Simulation summary

We ran HSE06 on r2SCAN geometries on an O atom (bonded to 1 In, 1 Ga and 2 Zn; 3.92 Å from the defect) at an O vacancy holding one H (charge +1; as H on metal; the missing O was bonded to 3 Ga and 1 Zn; nearest metals Ga at 2.1 Å, Zn at 2.2 Å, Ga at 2.4 Å, Ga at 2.5 Å and Ga at 3.1 Å) in low-density amorphous InGaZnO$_4$ (5.53 g/cm³) (remark: such values missed their lab check; a learned potential made the glass; the structure isn't a minimum in HSE06) and found that its electric quadrupole coupling constant C_Q of the O-17 nucleus is -2.06 MHz.